[r²SCAN+rVV10] amorphous SiO2 with 4.1 OH per nm², band of the Si-O stretch of OH bonded to Si (mixed with the motion of the slab's own bonds; the lower in wavenumber of 2 such; one mode per cell) at the reacting site before the step O-H* + SiHCl3 → O-SiHCl2* + HCl, 1.5 nm² cell (remark: not checked against measurements; one small patch, and a learned potential made the glass; less sure, as it couples to atoms that were held): out-of-plane IR intensity per cell = 10 km/mol
[r²SCAN+rVV10] otherwise H-passivated Si(001)-(2×1) surface, band of the bend of GeH bonded to Ge and two Si (the lower in wavenumber of 2 such; one mode per cell) at the reacting site after the step H2O(g) → OH* + H* (at the two atoms of one dimer (bare Ge and bare Ge)), 2.4 nm² supercell (remark: not checked against measurements; this method's intensities are noisy on Si and Ge, and weak ones by twofold or more; the product may have lower forms): out-of-plane IR intensity per cell = 0.8 km/mol
[DFT (PBEsol)] (0001)-oriented α-Al2O3 with a hydroxylated surface (15.3 bridging OH sites/nm²), band of the antisymmetric Mo-F stretch of F bonded to Mo (4 modes per cell) at the reacting site before the step O-MoF5* + H2O → O-MoF4(OH)* + HF (earlier: MoF6 binds at O-H and loses F as HF), 1.4 nm² supercell (remark: not checked against measurements; less sure, as it couples to atoms that were held): out-of-plane IR intensity per cell = 30 km/mol
[r²SCAN+rVV10] β-Si3N4(0001) with NH2 and NH coverages of 6.0 and 6.0 nm⁻², band of the N-H stretch of weakly hydrogen-bonded NH bonded to two Si (one mode per cell) at the reacting site before the step N-H* + SiH3(NiPr2) → N-SiH3* + HNiPr2, 1.5 nm² supercell (remark: not checked against measurements): out-of-plane IR intensity per cell = 11 km/mol